Calculated properties

bixbyite In$_{2}$O$_{3}$, In-site Zn complexed with In-site Ge, charge +1, spin 1/2, on the In site with 6 O at a mean 2.18 Å and the In site with 6 O at a mean 2.19 Å, about C1 symmetry, nucleus: In with 6 O at 2.14 to 2.26 Å, 4.71 Å from the atom with the most spin
functional: r2SCAN on HSE06 geometries
remark: a lower, rearranged state exists; the isotropic part lacks core polarization
Fermi contact hyperfine parameter a of ¹¹⁵In: -111 MHz
¹¹⁵In dipolar hyperfine coupling T (A∥ = A$_{iso}$ + 2T): 2.93 MHz

monoclinic InGaZnO$_{4}$ [#10], vacant In site complexed with O-site N, Ga and Zn ordered in rows, charge +1, spin 1/2, on the In site with 6 O at a mean 2.19 Å and the O site with 1 Ga and 3 In at a mean 2.15 Å, about C1 symmetry, nucleus: In with 6 O at 2.08 to 2.44 Å, 3.32 Å from the atom with the most spin
functional: r2SCAN on HSE06 geometries
remark: the isotropic part lacks core polarization
Fermi contact hyperfine parameter a of ¹¹⁵In: 123 MHz
¹¹⁵In dipolar hyperfine coupling T (A∥ = A$_{iso}$ + 2T): 6.31 MHz

cubic InP [#216], In-on-P antisite, charge +2, spin 1, about C3v symmetry, nucleus: In with 4 In at 2.85 to 3.34 Å, part of the defect and with the most spin
functional: PBEsol on HSE06 geometries
remark: the ground state is unsure; the isotropic part lacks core polarization
Fermi contact hyperfine parameter a of ¹¹⁵In: -122 MHz
¹¹⁵In dipolar hyperfine coupling T (A∥ = A$_{iso}$ + 2T): -69.1 MHz

rutile SnO2 [P42/mnm], In on Sn's site, charge 0, spin 1/2, about Cs symmetry, nucleus: In with 6 O at 2.09 to 2.29 Å, part of the defect, 2.29 Å from the atom with the most spin
functional: r2SCAN on HSE06 geometries
remark: the isotropic part lacks core polarization
Fermi contact hyperfine parameter a of ¹¹⁵In: -52.1 MHz
¹¹⁵In dipolar hyperfine coupling T (A∥ = A$_{iso}$ + 2T): -1.54 MHz

monoclinic HfO2 [P21/c], In on Hf's site next to interstitial Li, charge +1, spin 1/2, about C1 symmetry, nucleus: In with 7 O at 2.11 to 2.46 Å and 1 Li at 2.36 Å, part of the defect, 4.44 Å from the atom with the most spin
functional: r2SCAN on HSE06 geometries
remark: the isotropic part lacks core polarization
Fermi contact hyperfine parameter a of ¹¹⁵In: -130 MHz
¹¹⁵In dipolar hyperfine coupling T (A∥ = A$_{iso}$ + 2T): 5.74 MHz

diamond cubic Si, substitutional In dopant complexed with a substitutional Au dopant, charge -1, spin 1/2, about Cs symmetry, nucleus: In with 3 Si at 2.53 to 2.54 Å and 1 Au at 2.74 Å, part of the defect, 3.84 Å from the atom with the most spin
functional: DD-PBE0 on HSE06 geometries
remark: the isotropic part lacks core polarization
Fermi contact hyperfine parameter a of ¹¹⁵In: -45.5 MHz
¹¹⁵In dipolar hyperfine coupling T (A∥ = A$_{iso}$ + 2T): 6.60 MHz

wurtzite GaN [#186], vacant N site complexed with Ga-site In, charge 0, spin 1/2, about Cs symmetry, nucleus: In with 3 N at 2.15 to 2.20 Å, part of the defect, 2.86 Å from the atom with the most spin
functional: PBEsol on HSE06 geometries
remark: the isotropic part lacks core polarization
Fermi contact hyperfine parameter a of ¹¹⁵In: 285 MHz
¹¹⁵In dipolar hyperfine coupling T (A∥ = A$_{iso}$ + 2T): 33.9 MHz

beta-Ga$_{2}$O$_{3}$ [#12], Ga-site In complexed with Ga-site Fe, charge +1, spin 2, on the Ga site with 6 O at a mean 2.00 Å and the Ga site with 6 O at a mean 2.00 Å, about C1 symmetry, nucleus: In with 6 O at 2.06 to 2.21 Å, part of the defect, 3.12 Å from the atom with the most spin
functional: r2SCAN on HSE06 geometries
remark: the ground state is unsure; the isotropic part lacks core polarization
Fermi contact hyperfine parameter a of ¹¹⁵In: 17.9 MHz
¹¹⁵In dipolar hyperfine coupling T (A∥ = A$_{iso}$ + 2T): 1.17 MHz